Calculated properties

HISS gives a Tc dopant on a Hf site in monoclinic HfO$_{2}$ (net spin 3 μB at charge 0 and 2 μB at charge -1) (remark: such barriers missed their lab check, and real ones can be far lower) an electron capture barrier from Marcus theory (initial charge state 0) of 0.44 eV. r2SCAN gives the Ga self-interstitial in GaN (net spin 1 μB at charge +2 and 0 μB at charge +1) (remark: one vibration describes it poorly; such barriers missed their lab check, and real ones can be far lower) an electron capture barrier from Marcus theory (initial charge state +2) of 0.00 eV, a classical barrier for hole capture at charge state +1 (configuration-coordinate diagram) of 0.18 eV and a ΔE$_{b}$ for h⁺ capture (Marcus), initial charge state +1 of 0.14 eV. HSE06 predicts that a vacant O site in low quartz (SiO$_{2}$) (net spin 0 μB at charge +2 and 1 μB at charge +1) (remark: one charge is never the lowest (negative U); other motions may carry the capture; the carrier changes its orbital on the way; one vibration describes it poorly; such barriers missed their lab check, and real ones can be far lower) has an electron capture barrier from Marcus theory (initial charge state +2) of 0.39 eV. DD-r2SCAN predicts that a substitutional Rh impurity in Si (net spin 0 μB at charge +1 and 1 μB at charge 0) (remark: such barriers missed their lab check, and real ones can be far lower) has an electron capture barrier from Marcus theory (initial charge state +1) of 0.27 eV, a classical barrier for hole capture at charge state 0 (configuration-coordinate diagram) of 0.40 eV and a ΔE$_{b}$ for h⁺ capture (Marcus), initial charge state 0 of 0.25 eV.